Calculated properties

| formula | space group | case | functional | result |
|---|---|---|---|---|
| wurtzite GaN | P63mc | +3% shear strain between [0001] and [1-100] | r²SCAN | energy relative to the unstrained structure 3.088 meV per atom; σ_shear 2.880 GPa |
| trigonal CsCdTlCl6 (cesium cadmium thallium chloride) | No. 149 | -1.5% equibiaxial strain in (0001) | r2SCAN+rVV10 | energy relative to the unstrained structure 1.351 meV per atom; average in-plane stress (tensile positive) -0.422 GPa |
| tetragonal Li2GeMoN4 | No. 82 | under biaxial strain of +2% in the (001) plane, other dimensions fixed | r²SCAN | energy relative to the unstrained structure 5.047 meV per atom; average in-plane stress (tensile positive) 3.261 GPa |
| rhombohedral Al2In3AsSb4 | No. 160 | -2% equibiaxial strain in (10-10) | PBEsol | energy relative to the unstrained structure 6.987 meV per atom; average in-plane stress (tensile positive) -1.861 GPa |
| GaAl2P3 | P3m1 | +3% uniaxial strain along [0001] | PBEsol | energy relative to the unstrained structure 8.330 meV per atom; uniaxial stress σ (positive in tension) 4.438 GPa |
| ZnGeN2 | I-42d | +0.5% biaxial strain in the (001) plane | r²SCAN | energy relative to the unstrained structure 0.383 meV per atom; average in-plane stress (tensile positive) 1.188 GPa |
| rhombohedral KTlI2 (potassium thallium iodide) | No. 160 | uniaxial strain ε = +4.5% along [11-20] | PET-OMat-S (machine-learned potential) | energy relative to the unstrained structure 2.936 meV per atom; uniaxial stress σ (positive in tension) 0.447 GPa |
| In5AlAs2Sb4 | P3m1 | +2% biaxial strain in the (0001) plane, other dimensions held | MACE-MPA-0 (machine-learned potential) | energy relative to the unstrained structure 8.200 meV per atom; average in-plane stress (tensile positive) 1.924 GPa |